DFT results

1. rhombohedral YInP2 in R-3m, No. 166: GGA-PBE (remark: doubtful) electronic density of states near the Fermi level (within about 0.2 eV) 0.076 states/eV per atom
2. tetrataenite (NiFe), (101) surface, 12.3 Å thick: GGA-PBE electronic density of states near the Fermi level (within about 0.2 eV) 0.817 states/eV per atom, DOS spin polarization near E_F -59.00 %, maximum atom-resolved spin moment 2.803 Bohr magnetons
3. monoclinic BaNi2As2 in C2/m, No. 12: GGA-PBE electronic density of states near the Fermi level (within about 0.2 eV) 0.731 states/eV per atom
4. orthorhombic Zr2GaBi (010) surface in Amm2, No. 38, 3.9 Å thick: GGA-PBEsol electronic density of states near the Fermi level (within about 0.2 eV) 1.310 states/eV per atom
5. MAX-phase Ta2GaC: GGA-PBEsol electronic density of states near the Fermi level (within about 0.2 eV) 0.372 states/eV per atom
6. tetragonal ZrTiN2 (110) surface in P4/mmm, No. 123, 4.5 Å thick: GGA-PBE electronic density of states near the Fermi level (within about 0.2 eV) 0.574 states/eV per atom
7. LaSe, (110)-oriented film, t ≈ 8 Å, outermost La atoms replaced with Pb: r2SCAN+SOC electronic density of states near the Fermi level (within about 0.2 eV) 0.418 states/eV per atom
8. AgIn, (100)-oriented film, film thickness ~7 Å, plane indexed on the ordered lattice, Sn replacing the outermost In atoms: PW91 electronic density of states near the Fermi level (within about 0.2 eV) 0.580 states/eV per atom
9. orthorhombic TaVO4 (100) surface in Cmmm, No. 65, 13.1 Å thick: vdW-DF electronic density of states near the Fermi level (within about 0.2 eV) 0.408 states/eV per atom, DOS spin polarization near E_F 72.54 %, maximum atom-resolved spin moment 1.886 Bohr magnetons
10. tetragonal ZrAl3: GGA-PBE electronic density of states near the Fermi level (within about 0.2 eV) 0.266 states/eV per atom
11. orthorhombic Ti2IrCo2Al (010) surface in Amm2, No. 38, 5.6 Å thick: GGA-PBEsol electronic density of states near the Fermi level (within about 0.2 eV) 0.912 states/eV per atom
12. orthorhombic Hf2TiN3 (001) surface in Immm, No. 71, 14.2 Å thick: GGA-PBE electronic density of states near the Fermi level (within about 0.2 eV) 0.532 states/eV per atom